Computed values

We ran PBE0-1/3 on Ca$_{6}$Te$_{2}$S$_{3}$Se [C2] and found that its calculated smallest direct gap is 4.442 eV.
We ran rVV10 on Ge$_{2}$Ga$_{2}$Se$_{5}$ [R3m] and found that its calculated band gap is 0.0 eV.